Computed values

crystal & space group & theory & remark & result \\
\hline
LiNbO3-type ZnSnO3 & R3c & HSE06 & - & elastic tensor component C$_{44}$ 79.14 GPa; Poisson's ratio (Voigt–Reuss–Hill average) 0.308; polycrystalline longitudinal elastic wave velocity v$_l$ 6.726 km s⁻¹; S-wave velocity of the polycrystalline material 3.541 km s⁻¹; Debye temperature Θ$_D$ from the average sound velocity 526.5 K \\
BaMgZn2Ga2 & P-3m1 & SevenNet-0 (machine-learned potential) & - & elastic tensor component C$_{44}$ 9.62 GPa; Poisson's ratio (Voigt–Reuss–Hill average) 0.361; polycrystalline longitudinal elastic wave velocity v$_l$ 3.299 km s⁻¹; S-wave velocity of the polycrystalline material 1.536 km s⁻¹; Debye temperature Θ$_D$ from the average sound velocity 180.8 K \\
H$_6$SeSBr$_2$ & R3m & vdW-DF3-opt1 & doubtful: it relaxed to a cell whose proportions differ from the given one's by over 8% & elastic tensor component C$_{44}$ 11.54 GPa; largest normal-mode wavenumber at the simulation cell's Brillouin-zone center 2102 1/cm; Poisson's ratio (Voigt–Reuss–Hill average) 0.291 \\
FeBiO$_4$ & I4$_1$md & SevenNet-0 (machine-learned potential) & - & elastic tensor component C$_{44}$ 45.97 GPa; Poisson's ratio (Voigt–Reuss–Hill average) 0.324; polycrystalline longitudinal elastic wave velocity v$_l$ 5.236 km s⁻¹; S-wave velocity of the polycrystalline material 2.672 km s⁻¹; Debye temperature Θ$_D$ from the average sound velocity 381.9 K \\
WRh4Pt4 & I4/mmm & MACE-MPA-0 (machine-learned potential) & - & elastic tensor component C$_{44}$ 145.0 GPa; Poisson's ratio (Voigt–Reuss–Hill average) 0.305; polycrystalline longitudinal elastic wave velocity v$_l$ 4.982 km s⁻¹; S-wave velocity of the polycrystalline material 2.639 km s⁻¹; Debye temperature Θ$_D$ from the average sound velocity 356.4 K \\
Cu$_2$SnP$_2$ & P$\bar{3}$m1 & SevenNet-0 (machine-learned potential) & - & elastic tensor component C$_{44}$ 25.84 GPa; Poisson's ratio (Voigt–Reuss–Hill average) 0.375; polycrystalline longitudinal elastic wave velocity v$_l$ 5.003 km s⁻¹; S-wave velocity of the polycrystalline material 2.238 km s⁻¹; Debye temperature Θ$_D$ from the average sound velocity 290.9 K \\
SrPtSn$_3$ & Fmm2 & SevenNet-l3i5 (machine-learned potential) & - & elastic tensor component C$_{44}$ 0.85 GPa; Poisson's ratio (Voigt–Reuss–Hill average) 0.466; polycrystalline longitudinal elastic wave velocity v$_l$ 3.022 km s⁻¹; S-wave velocity of the polycrystalline material 0.759 km s⁻¹; Debye temperature Θ$_D$ from the average sound velocity 85.89 K \\
Sn$_3$P$_2$Se$_6$ & P$\bar{3}$ & r²SCAN & - & elastic tensor component C$_{44}$ 18.65 GPa; Poisson's ratio (Voigt–Reuss–Hill average) 0.355; polycrystalline longitudinal elastic wave velocity v$_l$ 3.183 km s⁻¹; S-wave velocity of the polycrystalline material 1.508 km s⁻¹; Debye temperature Θ$_D$ from the average sound velocity 167.2 K \\
TiCr$_2$O$_6$ & P$\bar{3}$1m & MACE-MPA-0 (machine-learned potential) & - & elastic tensor component C$_{44}$ 96.51 GPa; largest normal-mode wavenumber at the simulation cell's Brillouin-zone center 625.4 1/cm; Poisson's ratio (Voigt–Reuss–Hill average) 0.303; polycrystalline longitudinal elastic wave velocity v$_l$ 8.072 km s⁻¹; S-wave velocity of the polycrystalline material 4.288 km s⁻¹; Debye temperature Θ$_D$ from the average sound velocity 657.9 K \\
BaPdAlSi2 & I-4m2 & PET-OMAD-S (machine-learned potential) & - & elastic tensor component C$_{44}$ 50.69 GPa; Poisson's ratio (Voigt–Reuss–Hill average) 0.281; polycrystalline longitudinal elastic wave velocity v$_l$ 4.936 km s⁻¹; S-wave velocity of the polycrystalline material 2.725 km s⁻¹; Debye temperature Θ$_D$ from the average sound velocity 335.0 K \\
CaVGe$_3$ & P6$_3$/mmc & PET-OMAD-S (machine-learned potential) & - & elastic tensor component C$_{44}$ 38.63 GPa; Poisson's ratio (Voigt–Reuss–Hill average) 0.304; polycrystalline longitudinal elastic wave velocity v$_l$ 5.155 km s⁻¹; S-wave velocity of the polycrystalline material 2.736 km s⁻¹; Debye temperature Θ$_D$ from the average sound velocity 346.4 K \\
CaMgSbI & R$\bar{3}$m & MACE-MPA-0+D3(BJ) (machine-learned potential) & - & elastic tensor component C$_{44}$ 6.59 GPa; Poisson's ratio (Voigt–Reuss–Hill average) 0.275 \\
ordered Cd$_{0.25}$Zn$_{0.75}$Se & I$\bar{4}$2m & PBEsol & - & elastic tensor component C$_{44}$ 34.04 GPa; Poisson's ratio (Voigt–Reuss–Hill average) 0.325; polycrystalline longitudinal elastic wave velocity v$_l$ 4.159 km s⁻¹; S-wave velocity of the polycrystalline material 2.117 km s⁻¹; Debye temperature Θ$_D$ from the average sound velocity 245.7 K \\
TaNi$_2$Al$_3$ & P4/mmm & PET-OMat-S (machine-learned potential) & - & elastic tensor component C$_{44}$ 118.7 GPa; Poisson's ratio (Voigt–Reuss–Hill average) 0.295; polycrystalline longitudinal elastic wave velocity v$_l$ 5.787 km s⁻¹; S-wave velocity of the polycrystalline material 3.118 km s⁻¹; Debye temperature Θ$_D$ from the average sound velocity 434.5 K \\
Y3ZnGa2 & P4/mmm & SevenNet-l3i5 (machine-learned potential) & - & elastic tensor component C$_{44}$ 25.21 GPa; Poisson's ratio (Voigt–Reuss–Hill average) 0.372; polycrystalline longitudinal elastic wave velocity v$_l$ 3.924 km s⁻¹; S-wave velocity of the polycrystalline material 1.771 km s⁻¹; Debye temperature Θ$_D$ from the average sound velocity 209.2 K \\
V4Al5 & I4/mmm & PET-OMat-S (machine-learned potential) & - & elastic tensor component C$_{44}$ 60.82 GPa; Poisson's ratio (Voigt–Reuss–Hill average) 0.312; polycrystalline longitudinal elastic wave velocity v$_l$ 6.865 km s⁻¹; S-wave velocity of the polycrystalline material 3.587 km s⁻¹; Debye temperature Θ$_D$ from the average sound velocity 490.4 K \\
Cs$_4$MgP$_2$ & R$\bar{3}$m & HSE06 & - & elastic tensor component C$_{44}$ 3.56 GPa; Poisson's ratio (Voigt–Reuss–Hill average) 0.315; polycrystalline longitudinal elastic wave velocity v$_l$ 2.481 km s⁻¹; S-wave velocity of the polycrystalline material 1.289 km s⁻¹; Debye temperature Θ$_D$ from the average sound velocity 119.7 K \\
Ta4AuSiC2 & P-6m2 & MACE-MPA-0 (machine-learned potential) & - & elastic tensor component C$_{44}$ 93.09 GPa; Poisson's ratio (Voigt–Reuss–Hill average) 0.313; polycrystalline longitudinal elastic wave velocity v$_l$ 4.787 km s⁻¹; S-wave velocity of the polycrystalline material 2.498 km s⁻¹; Debye temperature Θ$_D$ from the average sound velocity 343.1 K \\
Ti$_2$PdZn & I4/mmm & PET-MAD-S 1.6 (machine-learned potential) & - & elastic tensor component C$_{44}$ 72.36 GPa; Poisson's ratio (Voigt–Reuss–Hill average) 0.354; polycrystalline longitudinal elastic wave velocity v$_l$ 5.014 km s⁻¹; S-wave velocity of the polycrystalline material 2.385 km s⁻¹; Debye temperature Θ$_D$ from the average sound velocity 322.0 K \\
TaTi2O6 & P42/mnm & SevenNet-l3i5 (machine-learned potential) & - & elastic tensor component C$_{44}$ 83.64 GPa; Poisson's ratio (Voigt–Reuss–Hill average) 0.312 \\
LiFeHf$_2$O$_6$ & R3 & r²SCAN & - & elastic tensor component C$_{44}$ 56.71 GPa; highest spin magnetic moment among all atomic sites 4.069 μ_B; Poisson's ratio (Voigt–Reuss–Hill average) 0.299; polycrystalline longitudinal elastic wave velocity v$_l$ 5.593 km s⁻¹; S-wave velocity of the polycrystalline material 2.995 km s⁻¹; Debye temperature Θ$_D$ from the average sound velocity 443.1 K \\
FrKCl$_2$ & R$\bar{3}$m & PET-MAD-S 1.6+D3(BJ) (machine-learned potential) & - & elastic tensor component C$_{44}$ 10.95 GPa; Poisson's ratio (Voigt–Reuss–Hill average) 0.288; polycrystalline longitudinal elastic wave velocity v$_l$ 2.604 km s⁻¹; S-wave velocity of the polycrystalline material 1.421 km s⁻¹; Debye temperature Θ$_D$ from the average sound velocity 141.2 K \\
ordered Cd$_{0.75}$Zn$_{0.25}$Se & I$\bar{4}$2m & PET-OMat-S (machine-learned potential) & - & elastic tensor component C$_{44}$ 25.12 GPa; Poisson's ratio (Voigt–Reuss–Hill average) 0.328; polycrystalline longitudinal elastic wave velocity v$_l$ 3.645 km s⁻¹; S-wave velocity of the polycrystalline material 1.846 km s⁻¹; Debye temperature Θ$_D$ from the average sound velocity 202.4 K \\
Zr$_4$MoGa$_3$ & I4/mcm & MACE-MPA-0 (machine-learned potential) & - & elastic tensor component C$_{44}$ 45.65 GPa; largest normal-mode wavenumber at the simulation cell's Brillouin-zone center 225.9 1/cm; Poisson's ratio (Voigt–Reuss–Hill average) 0.274; polycrystalline longitudinal elastic wave velocity v$_l$ 5.053 km s⁻¹; S-wave velocity of the polycrystalline material 2.821 km s⁻¹; Debye temperature Θ$_D$ from the average sound velocity 351.4 K \\
Fe$_4$Al$_3$Si & P4/mmm & PET-OMat-S (machine-learned potential) & - & elastic tensor component C$_{44}$ 134.6 GPa; Poisson's ratio (Voigt–Reuss–Hill average) 0.268; polycrystalline longitudinal elastic wave velocity v$_l$ 7.189 km s⁻¹; S-wave velocity of the polycrystalline material 4.050 km s⁻¹; Debye temperature Θ$_D$ from the average sound velocity 594.5 K \\
Co$_3$Zn & P$\bar{6}$m2 & MACE-MPA-0 (machine-learned potential) & - & elastic tensor component C$_{44}$ 65.57 GPa; Poisson's ratio (Voigt–Reuss–Hill average) 0.307 \\
Ca3Ni7Ge2 & R-3m & MACE-MPA-0 (machine-learned potential) & - & elastic tensor component C$_{44}$ 43.13 GPa; largest normal-mode wavenumber at the simulation cell's Brillouin-zone center 242.9 1/cm; Poisson's ratio (Voigt–Reuss–Hill average) 0.280; polycrystalline longitudinal elastic wave velocity v$_l$ 4.851 km s⁻¹; S-wave velocity of the polycrystalline material 2.683 km s⁻¹; Debye temperature Θ$_D$ from the average sound velocity 357.2 K \\
Al$_2$SiSe & I$\bar{4}$2d & MACE-MPA-0 (machine-learned potential) & - & elastic tensor component C$_{44}$ 31.52 GPa; largest normal-mode wavenumber at the simulation cell's Brillouin-zone center 412.0 1/cm; Poisson's ratio (Voigt–Reuss–Hill average) 0.344; polycrystalline longitudinal elastic wave velocity v$_l$ 6.097 km s⁻¹; S-wave velocity of the polycrystalline material 2.970 km s⁻¹; Debye temperature Θ$_D$ from the average sound velocity 347.0 K \\
ordered Zn$_2$S$_{0.5}$Se$_{0.5}$Po & I$\bar{4}$2m & PBEsol & - & elastic tensor component C$_{44}$ 28.86 GPa; largest normal-mode wavenumber at the simulation cell's Brillouin-zone center 267.7 1/cm; Poisson's ratio (Voigt–Reuss–Hill average) 0.317; polycrystalline longitudinal elastic wave velocity v$_l$ 3.615 km s⁻¹; S-wave velocity of the polycrystalline material 1.872 km s⁻¹; Debye temperature Θ$_D$ from the average sound velocity 211.9 K \\
Pt$_3$Cu$_4$ & R3 & EAM (force field) & - & elastic tensor component C$_{44}$ 37.85 GPa; Poisson's ratio (Voigt–Reuss–Hill average) 0.383; polycrystalline longitudinal elastic wave velocity v$_l$ 3.855 km s⁻¹; S-wave velocity of the polycrystalline material 1.679 km s⁻¹; Debye temperature Θ$_D$ from the average sound velocity 243.2 K \\
Nb$_4$AlB & P4/mcc & MACE-MPA-0 (machine-learned potential) & - & elastic tensor component C$_{44}$ 112.5 GPa; Poisson's ratio (Voigt–Reuss–Hill average) 0.321; polycrystalline longitudinal elastic wave velocity v$_l$ 6.556 km s⁻¹; S-wave velocity of the polycrystalline material 3.370 km s⁻¹; Debye temperature Θ$_D$ from the average sound velocity 447.1 K \\
Ge$_3$SeTe$_2$ & P3m1 & PET-MAD-S 1.6 (machine-learned potential) & - & elastic tensor component C$_{44}$ 32.08 GPa; Poisson's ratio (Voigt–Reuss–Hill average) 0.207; polycrystalline longitudinal elastic wave velocity v$_l$ 3.281 km s⁻¹; S-wave velocity of the polycrystalline material 1.994 km s⁻¹; Debye temperature Θ$_D$ from the average sound velocity 220.2 K \\